Q: What does r2SCAN give for CoRh6Pt (C2/m)?
A: The density of electronic states at εF is 1.23 per eV per atom.

Q: What does r2SCAN give for Mg8RuAg2 (Immm)?
A: The density of electronic states at εF is 0.34 per eV per atom.

Q: What does r2SCAN give for Sr2ZnSn3 (Pmm2)?
A: The density of electronic states at εF is 0.39 per eV per atom.

Task: estimate the r2SCAN result for Sc2Hf3TiN6 (C2/m).
Answer: density of electronic states at εF 0.27 per eV per atom

Q: What does r²SCAN+rVV10 give for BaIr (P63/mmc)?
A: The density of electronic states at εF is 0.66 per eV per atom.

Task: estimate the r2SCAN result for La2FeCo3 (Cm).
Answer: density of electronic states at εF 0.61 per eV per atom

Q: What does r2SCAN give for Mg8AuAl2 (Immm)?
A: The density of electronic states at εF is 0.33 per eV per atom.

Q: What does r2SCAN give for Pd6AuSn2 (C2/m)?
A: The density of electronic states at εF is 0.35 per eV per atom.

Task: estimate the r2SCAN result for CaZrNi2 (P4/mmm).
Answer: density of electronic states at εF 0.63 per eV per atom

Task: estimate the r2SCAN result for Mg5Ag6Ge (Immm).
Answer: density of electronic states at εF 0.25 per eV per atom

Task: estimate the r2SCAN result for Zr2Ti3Al (P-62c).
Answer: density of electronic states at εF 1.02 per eV per atom

Task: estimate the r2SCAN result for FeCoNi2 (I4/mmm).
Answer: density of electronic states at εF 0.58 per eV per atom

Q: What does r2SCAN give for Gd2PtAl6Si4 (R-3m)?
A: The density of electronic states at εF is 0.23 per eV per atom.

Task: estimate the r2SCAN result for MgTaIr2 (Pmmm).
Answer: density of electronic states at εF 0.46 per eV per atom

Q: What does r2SCAN give for Ti5Ga3 (I4/mcm)?
A: The density of electronic states at εF is 0.47 per eV per atom.

Task: estimate the r2SCAN result for DyB2C2 (P4/mbm).
Answer: density of electronic states at εF 0.17 per eV per atom

Task: estimate the r2SCAN result for Hf3Sb (I-4).
Answer: density of electronic states at εF 0.55 per eV per atom

Task: estimate the r2SCAN result for Zn11AlSn (C2/m).
Answer: density of electronic states at εF 0.27 per eV per atom

Task: estimate the r2SCAN result for Mg8InSn4 (Pm-3m).
Answer: density of electronic states at εF 0.28 per eV per atom

Task: estimate the r2SCAN result for TaNi3Se4 (P-43m).
Answer: density of electronic states at εF 0.32 per eV per atom

Q: What does r2SCAN give for La2Pt4GaAl (P-3m1)?
A: The density of electronic states at εF is 0.44 per eV per atom.

Q: What does r2SCAN give for Sr8AgZn2 (C2/m)?
A: The density of electronic states at εF is 0.61 per eV per atom.

Task: estimate the r2SCAN result for Zr6NiZn2 (P-62m).
Answer: density of electronic states at εF 0.92 per eV per atom

Task: estimate the r2SCAN result for BaAu4Zn2 (I4/mmm).
Answer: density of electronic states at εF 0.24 per eV per atom